Simulation summary

1. hexagonal HfRhPt (space group P6$_3$/mmc): OFR2 volume 16.0 Å³/atom
2. GaAl2AsN2 (space group P3m1): mTASK density of states within about 0.4 eV of the Fermi level 0.100 states/eV per atom
3. monoclinic Sr$_3$Al$_2$As$_4$ (space group C2/c): HSEsol calculated smallest direct gap 1.753 eV
4. tetragonal Ba$_4$Sc$_4$As$_3$P (space group I4mm): PBEsol longitudinal speed of sound in a polycrystal 3.129 km/s, transverse speed of sound in a polycrystal 1.765 km/s, elastic Debye temperature 185.1 K
5. tetragonal Ni$_2$In$_2$SnSb (space group P$\bar{4}$m2): PBEsol volume 19.6 Å³/atom
6. Li3SbSe3S (space group Cm): HSE06 (remark: without LO-TO splitting) highest zone-center phonon 370 cm-1
7. Li4CuSi (space group P4/mmm), on the lattice of Au4CuSi: r2SCAN density of states within about 0.2 eV of the Fermi level 0.362 states/eV per atom, Drude plasma energy (mean over directions) 3.578 eV, Drude plasma energy (in the basal plane) 4.036 eV, Drude plasma energy (along c) 2.412 eV, resistivity times mean free path, ρλ (mean over directions) 20.05 10⁻¹⁶ Ω m², resistivity times mean free path, ρλ (in the basal plane) 16.35 10⁻¹⁶ Ω m²
8. tetragonal MgCd$_2$WN$_4$ (space group I$\bar{4}$2m), on the lattice of MgZn2WN4: M11 calculated band gap 8.60 eV
9. monoclinic Ba$_4$Tl$_3$InBi$_4$ (space group Cm): PBEsol density 7.569 g/cm³, mean distance to the nearest neighbour 3.232 Å, lattice constant a 23.88 Å, lattice constant b 4.899 Å, lattice constant c 8.479 Å, β of the conventional cell 110.8 °
10. orthorhombic Sr$_2$Ru$_4$Si$_2$AsP (space group Amm2): PBEsol volume 17.7 Å³/atom
11. tetragonal KInCl$_4$ (space group I$\bar{4}$): DSH calculated band gap 7.37 eV
12. delafossite ScCuO$_2$ (space group R$\bar{3}$m), +0.5% biaxial strain in the (11-20) plane: PBEsol energy relative to the unstrained cell 0.659 meV/atom, mean in-plane stress, positive in tension 1.679 GPa